Simulation summary

- SrMgO$_{2}$ (space group P4/mmm): DFT (PBEsol) electron effective mass m* 0.27 mₑ
- ordered VTa$_{0.5}$Nb$_{0.5}$N$_{2}$ (space group P3m1): r2SCAN meta-GGA formation energy per atom -1.05 eV atom⁻¹
- Rb4Pt2S2TeSe (space group Cm): AK13 (remark: doubtful) electron effective mass m* 1.04 mₑ
- ordered Hg$_{0.25}$Mg$_{0.75}$S$_{0.5}$Te$_{0.5}$ (space group P3m1): DFT (PBEsol) bulk modulus K 44 GPa